| Formula | Symmetry | System | Functional | Remark | Result |
|---|---|---|---|---|---|
| the gas-phase reaction [Cd(OH)2]2 → 2 Cd(OH)2 | - | - | a collision-limit estimate on PBE0-D3(BJ) | not checked against measurements; a structure keeps a stray imaginary mode | log10(k∞,max/s⁻¹) at 200 °C 3.1; log10(k∞,max/s⁻¹) at 300 °C 5.6; log10(k∞,max/s⁻¹) at 400 °C 7.4 |
| sinoite (N2OSi2) | - | S substituting for O | r²SCAN with HSE06 band edges | - | ZPL for capture of a valence-band hole (initial charge state -2) 5.49 eV; lattice reorganization energy λ (h⁺ capture, initial q = -2) 1.65 eV; average phonon energy ⟨ħω⟩ for hole trapping at a defect of charge -2 55 meV; crossing-point barrier for nonradiative multiphonon hole capture by the center in charge state -2 2.23 eV; spectral width of the emission at T = 300 K (h⁺ capture, initial q = -2) 0.80 eV |
| SiH4(ads) on Ir(111) with an initial acetylacetonate coverage of 3.1 per nm² | - | 1.61 nm² cell, acac: acetylacetonate | optB88-vdW//rev-vdW-DF2 | the same calculation in rev-vdW-DF2 missed its lab check on clean surfaces; a pose with a barely broken bond is lower; an adsorbed state may be short-lived; it may split as it lands; the layer has a lower arrangement that the search missed; the search may have missed a lower arrangement of the layer | E_ads (negative if bound) -0.29 eV |
| tantalum nitride (Ta2N) | P-31m, No. 162 | Mn substituting for Ta | optB86b-vdW on r²SCAN geometries | not checked against measurements | Mn impurity formation energy, referenced to bulk Mn and bulk Ta 1.61 eV |
| bare Ru(0001) versus methylated amorphous SiO2 (a model of SiOCH), with 2.8 Si-CH3 and 1.4 OH per nm² | - | initial uptake of bis(ethylcyclopentadienyl)ruthenium after the inhibitor hexafluoroacetylacetone (enol) (100 Pa; a full layer wherever it stays), precursor at 10 Pa | transition-state theory on rev-vdW-DF2//r²SCAN+rVV10 (no better than guessing on published processes) | this method missed its lab check on sticking probabilities; first steps on ideal surfaces, not a film's selectivity; one patch of a glass that a learned potential made; the limits are for a further step that takes 1 s or no time; the slab may have a lower form; this approach missed its lab check on selectivity; uptake on Ru(0001) is rough; uptake on SiOCH may be too high | lower bound on log10(r_uptake on Ru(0001) / r_uptake on SiOCH) at 150 °C 11.1; maximum log10 ratio of uptake rates, Ru(0001) over SiOCH, at 150 °C (upper bound) 14.1 |
| gaseous IrCp(py)⁺ | - | doublet, rearranged, cation of: (cyclopentadienyl)(pyridine)iridium | ωB97X-D3(BJ) | - | ZPVE 4.822 eV |
| Sn_In with added H near the a-HfO2/a-In3GaZn2O8 interface | - | d_int = 6.6 Å (in a-In3GaZn2O8, from interface #1) | r2SCAN meta-GGA | one site in one model; not checked against measurements | hydrogen binding energy with respect to interstitial H 6.3 Å into amorphous In3GaZn2O8 (positive = bound), Fermi level at the valence-band maximum of amorphous In3GaZn2O8 0.15 eV; E_b (positive if bound) vs. interstitial H 6.3 Å into amorphous In3GaZn2O8, E_F at mid-gap of amorphous In3GaZn2O8 0.15 eV; binding energy (positive if bound) relative to interstitial H 6.3 Å into the amorphous In3GaZn2O8, Fermi level at the CBM of amorphous In3GaZn2O8 0.15 eV |
| Cu_4/Si(100)-(2×1) with each dimer capped by one NH2 and one H, all NH2 groups lying along one side of the row | - | lowest total energy among the structures sampled, no cluster-surface reaction | r²SCAN+rVV10 | this method missed its lab check; an atom lies within the surface; includes the cost of raising sunken adatoms to the surface; rests on an intact structure that is metastable against reacting with the surface | E_b = [n E_adatom/slab − E_cluster/slab − (n − 1) E_slab]/n 0.62 eV |
| RuAl | Pm-3m | randomly placed Ru atoms on Al sites, 2.8 per 100 lattice sites, or 6% of the Al sites, atoms at rest, averaged over directions | LDA + Kubo-Greenwood on PBEsol geometries | not checked against measurements; run without spin, though such a defect may be magnetic | residual (zero-temperature) resistivity 24.5 uOhm cm; concentration-normalised residual resistivity of the defects 8.7 μΩ cm per % of sites |
| α-Al2O3 | - | Fe interstitial defect, charge -1, spin 1/2, about C1 symmetry, nucleus: Al with 6 O at 1.73 to 2.02 Å, 4.49 Å from the atom with the most spin | PBEsol on HSE06 geometries | this charge is never the stable one; the isotropic part lacks core polarization | ²⁷Al isotropic hyperfine coupling constant -9.76 MHz; axial part b of the aluminum-27 hyperfine interaction (A∥ = A_iso + 2b) -0.14 MHz |
| clean GaAs(110) | - | reaction Al(CH3)3(g) → Al(CH3)2* + CH3* (dissociative adsorption; Al(CH3)2 goes to the As atom and CH3 to the Ga atom) at two bonded surface atoms (bare Ga and bare As), 1.35 nm² cell | transition-state theory on r²SCAN+rVV10 | this method missed its lab check on barriers | log10 of the reaction rate per free site in s⁻¹ from the gas at 1 Torr and 700 °C 4.3; log10[k(400 °C)/s⁻¹], starting from the adsorbed state 10.8; log10[k(550 °C)/s⁻¹], starting from the adsorbed state 11.2; log10[k(700 °C)/s⁻¹], starting from the adsorbed state 11.4 |
| second saddle point along the reaction path for Si–Ge bond rupture by H3PO4 in water-solvated Si(GeH3)(OH)2-GeH3 (cluster model for SiGe) | - | 3 further explicit waters, etchant at 1 mol/L, associative path; at this point: Si-Ge breaks | B3LYP-D4/C-PCM | - | distance between the central Si and the leaving Ge 3.226 Å; abs(ν_imag) 53 cm⁻¹ |